Q: What does MACE-MPA-0 (machine-learned potential) give for TlBi2 in P6/mmm (remark: without LO-TO splitting)?
A: The ω_max(Γ) is 68 cm-1.